Simulation summary

- Sb substituting for Si at the (103)[010] symmetric tilt grain boundary in C11b WSi2, one solute atom per 1.00 nm²: DFT (r2SCAN) (remark: not checked against measurements) solute binding energy at the most stable site relative to a substitutional site in bulk WSi2, negative if bound -0.38 eV